intermetallic PtNi3 (space group #139), (100) slab, film 3.6 angstroms in thickness by HSEsol => calculated band gap 0.00 eV
In2CuAgTeS3 (space group #8) by r2SCANh => calculated band gap 0.78 eV
intermetallic CoNiCu (space group #99), (110) slab, film 3.5 angstroms in thickness by HISS => calculated band gap 0.00 eV
intermetallic Ti3Ru2Sn3 (space group #189) by GGA-PBEsol => calculated band gap 0.00 eV
HgTeSe2 (space group C2/m), sheet, 1 layer by evGW0@r2SCAN => calculated band gap 3.20 eV
intermetallic LaRhIn2 (space group #63), (001) slab, film 15.8 angstroms in thickness by GGA-PBEsol => calculated band gap 0.00 eV
Y2CSe (space group R-3m) by HSEsol => calculated band gap 0.31 eV
Zn4Ni2Cu2SiGe (space group #10) by GGA-PBEsol => calculated band gap 0.00 eV
intermetallic La2RuPd (space group #225), (110) slab, film 7.5 angstroms in thickness by HSE => calculated band gap 0.00 eV
TcRb2Br2I4 (space group #12), (001) slab, film 12.6 angstroms in thickness by rVV10 => calculated band gap 0.00 eV
intermetallic Au8Ga3Sn2 (space group #12) by HSE => calculated band gap 0.00 eV
intermetallic MgScZnIn (space group #216), (110) slab, film 16.8 angstroms in thickness by HISS => calculated band gap 0.00 eV
intermetallic Nb3In (space group #123), (110) slab, film 4.8 angstroms in thickness by HSE => calculated band gap 0.00 eV [expt.: bulk Nb3In (Pm-3n): band gap = 0 eV (a metal, no gap)]
iron palladium boride (Fe2PdB2) (space group #127) by HSE => calculated band gap 0.00 eV
AlPSiS (space group P3m1), sheet, 1 layer by HSE06+D3 => calculated band gap 2.68 eV
FeF2 (space group C2/m), (110) surface, 6.5 Å film by WC (remark: not the ground state) => calculated band gap 0.21 eV
YPd6Zn5 (space group Cmmm), (010) surface, 12.3 Å film by HSE => calculated band gap 0.00 eV
zirconium tantalum carbide (ZrTaC2) (space group #129), (100) slab, film 6.4 angstroms in thickness by HSE => calculated band gap 0.00 eV
barium strontium iridium sulfide (Ba2Sr2IrS6) (space group #155) by HSE => calculated band gap 0.00 eV
ScAsS4 (space group #82) by GW (G₀W₀@PBEsol) => calculated band gap 2.67 eV
intermetallic BaPd2Al5 (space group #71), (010) slab, film 18.3 angstroms in thickness by r²SCAN => calculated band gap 0.00 eV
intermetallic V3W5 (space group #123), (110) slab, film 6.5 angstroms in thickness by HISS => calculated band gap 0.00 eV
intermetallic NbW2Mo3 (space group #65), (010) slab, film 9.5 angstroms in thickness by r2SCAN+D3(BJ)-ATM => calculated band gap 0.00 eV
BiAs3S6 (space group #11), nanosheet, number of layers: 2 by HSE12 => calculated band gap 1.55 eV